Calculated properties

reaction Mo(N(CH3)2)* + H* → Mo* + HN(CH3)2* on Mo(111) by harmonic transition-state theory on RPBE//rev-vdW-DF2 -> log10(k$_{rev}$/s⁻¹) at 300 °C, per site at unit coverages 7.1
SiH$_{2}$F$_{2}$* → SiHF$_{2}$* + H* on Ru(0001) by harmonic transition-state theory on r²SCAN+rVV10//rev-vdW-DF2 (remark: the same calculation in rev-vdW-DF2 missed its lab check on barriers; it probably has a faster way to split; no saddle was found on the path; a reactant or product has no intact minimum) -> log10(k$_{rev}$/s⁻¹) at 300 °C, per site at unit coverages -9.2
decomposition of adsorbed SiH$_{2}$N(C(CH$_{3}$)(NCH$_{3}$))(CH$_{3}$) to adsorbed SiHN(C(CH$_{3}$)(NCH$_{3}$))(CH$_{3}$) and adsorbed H over Rh(111) by harmonic transition-state theory on rev-vdW-DF2 (remark: this method missed its lab check on barriers; no saddle was found on the path; a reactant or product has no intact minimum) -> log10(k$_{rev}$/s⁻¹) at 300 °C, per site at unit coverages 11.8
cleavage of fluorine from surface-bound SiF$_{3}$CH$_{3}$, with SiF$_{2}$CH$_{3}$ and F both staying adsorbed, on C54-TiSi$_{2}$(111) terminated by silicon by harmonic transition-state theory on RPBE//rev-vdW-DF2 -> log10(k$_{rev}$/s⁻¹) at 300 °C, per site at unit coverages 4.6, log10 of the reactive sticking probability at 300 °C -15.9
CH$_{3}$CC* decomposition to CH$_{2}$CC* + H* over Mo/N-terminated β-Mo$_{2}$N(001) by harmonic transition-state theory on optB88-vdW//rev-vdW-DF2 (remark: the same calculation in rev-vdW-DF2 missed its lab check on barriers; the program warned about an electronic state) -> log10(k$_{rev}$/s⁻¹) at 300 °C, per site at unit coverages 5.7
SiBr$_{4}$(ads) → SiBr$_{3}$(ads) + Br(ads) on Si-terminated tetragonal MoSi$_{2}$(112) by harmonic transition-state theory on RPBE//rev-vdW-DF2 -> log10(k$_{rev}$/s⁻¹) at 300 °C, per site at unit coverages -4.8, log10 of the reactive sticking probability at 300 °C -10.4
surface reaction SiF$_{4}$* → SiF$_{3}$* + F* on the Ni-terminated δ-Ni$_{2}$Si(100) surface (axes b < a < c) by harmonic transition-state theory on RPBE//rev-vdW-DF2 -> log10(k$_{rev}$/s⁻¹) at 300 °C, per site at unit coverages 3.1, log10 of the reactive sticking probability at 300 °C -14.0
CH$_{3}$CH$_{2}$CH$_{3}$(ads) → CH$_{3}$CH$_{2}$CH$_{2}$(ads) + H(ads) on Al-terminated θ-phase CuAl$_{2}$(001) by harmonic transition-state theory on RPBE//rev-vdW-DF2 -> log10(k$_{rev}$/s⁻¹) at 300 °C, per site at unit coverages 2.6, log10 of the reactive sticking probability at 300 °C -16.8
on Ir(111), the step SiH$_{3}$OC(CH$_{3}$)(CHC(CH$_{3}$)(O))(a) → acac(a) + SiH$_{3}$(a), acac: acetylacetonate by harmonic transition-state theory on r²SCAN+rVV10//rev-vdW-DF2 (remark: the same calculation in rev-vdW-DF2 missed its lab check on barriers; the path may rise further; the barrier may be far too high, as the path may not begin at the reactant's lowest pose; it probably has a faster way to split; only an estimate, as no saddle converged; further bonds break past the saddle) -> log10(k$_{rev}$/s⁻¹) at 300 °C, per site at unit coverages -0.1, log10 of the reactive sticking probability at 300 °C 0.0
reaction TiBr4* + SiH3* → TiBr3* + SiH3Br* on Si-terminated TiSi(210) (axes b < c < a) by harmonic transition-state theory on optB88-vdW//rev-vdW-DF2 (remark: the same calculation in rev-vdW-DF2 missed its lab check on barriers) -> log10(k$_{rev}$/s⁻¹) at 300 °C, per site at unit coverages 5.7
elementary step AlHCl* → AlH* + Cl* at the Al/Rh-terminated (110) surface of RhAl by harmonic transition-state theory on r²SCAN+rVV10//rev-vdW-DF2 (remark: the same calculation in rev-vdW-DF2 missed its lab check on barriers) -> log10(k$_{rev}$/s⁻¹) at 300 °C, per site at unit coverages 11.0
elementary step AlHI$_{2}$* → AlHI* + I* at the Al/Co-terminated (110) surface of CoAl by harmonic transition-state theory on rev-vdW-DF2 (remark: this method missed its lab check on barriers; the barrier may be too low, as DFT didn't follow the whole path) -> log10(k$_{rev}$/s⁻¹) at 300 °C, per site at unit coverages 6.8, log10 of the reactive sticking probability at 300 °C 0.0
TiI₄* dissociation to TiI₃* + I* on the (110) face of the γ phase of TiAl, Al-terminated by harmonic transition-state theory on optB88-vdW//rev-vdW-DF2 (remark: the same calculation in rev-vdW-DF2 missed its lab check on barriers; DFT didn't follow the whole path) -> log10(k$_{rev}$/s⁻¹) at 300 °C, per site at unit coverages -1.0, log10 of the reactive sticking probability at 300 °C 0.0